DFT results

CaYRu4Si4 in P4/mmm
functional: DFT-r2SCAN
r2SCAN logarithmically averaged phonon energy ħω_log: 21.8 meV
λ<sub>ep</sub>⟨(ħω)²⟩ with the r²SCAN functional: 255 meV²